{"formula": "CsCl-type CoBe", "xc": "r2SCAN", "remark": "metallic, and in good metals electrons carry most of the heat", "B/G": 1.75, "longitudinal wave speed cL [km/s]": 7.44, "transverse elastic wave velocity vt [km/s]": 4.24, "Debye velocity [km/s]": 4.71, "characteristic Debye temperature Θ [K]": 686, "minimum phonon thermal conductivity [W/m-K]": 2.1}